{"compound": "w-AlN:B with B at 8.33% of cation sites, filling adjacent (0001) cation layers successively", "system": "Al44B4N48 supercell, zero stress", "method": "r²SCAN+rVV10", "ε11^S (static, ⊥ c)": 8.42, "static k value along c at fixed strain": 9.39}